Simulation summary

## Sr2RuH6 (Fm-3m, cubic), (110) surface, 5.3 Å film
TM results
electron affinity: 1.69 eV